Computed values

Q: What does DFT-HSE06 give for chromium substituting for tantalum (Cr_Ta) in Aurivillius-phase SrBi2Ta2O9 in Cmc21, #36?
A: The distance from the Cr atom to its nearest neighbour, O (charge -2) is 1.97 Å and the displacement of the Cr atom from the lattice site (charge -2) is 0.08 Å.